Calculated properties

* H2O* → OH* + H* on Rh(211) at an hfac precoverage of 1.7 nm⁻², 1.78 nm² cell, hfac: hexafluoroacetylacetonate: r²SCAN+rVV10//rev-vdW-DF2 (remark: the same calculation in rev-vdW-DF2 missed its lab check on clean surfaces' barriers; the layer rearranges into a lower form than its reference; the layer has a lower arrangement that the search missed; counts from the reactant's rearranged layer; the search may have missed a lower arrangement of the layer; the slab's lower magnetic state isn't used) transition-state energy relative to the adsorbed reactant 1.17 eV